First-principles data

| formula | symmetry | method | result |
|---|---|---|---|
| marcasite-type MnSb₂ | - | r2SCAN | Bader volume averaged over Mn sites 13.8 Å3; Bader volume averaged over Sb sites 29.6 Å3 |
| Hf₂TiNi₂Rh₂As₄ | #6 | r2SCAN | Bader volume averaged over Hf sites 13.1 Å3; Bader volume averaged over Ti sites 10.4 Å3; Bader volume averaged over Ni sites 12.6 Å3; Bader volume averaged over Rh sites 18.2 Å3; Bader volume averaged over As sites 19.7 Å3 |
| C5A3 (Ca₅Al₆O₁₄) | - | r2SCAN | Bader volume averaged over Ca sites 12.1 Å3; Bader volume averaged over Al sites 3.5 Å3; Bader volume averaged over O sites 16.9 Å3 |
| Hf₂MoSb | #123 | r2SCAN | Bader volume averaged over Hf sites 15.7 Å3; Bader volume averaged over Mo sites 22.2 Å3; Bader volume averaged over Sb sites 25.7 Å3 |